Computed values

## Ga3AlIn2N6 [P31m, no. 157], +1.5% uniaxial deformation along [1-100]
PBEsol results
volume: 12.6 Å3/atom

## Cu2AuIn [F-43m]
PBE results
volume: 16.1 Å3/atom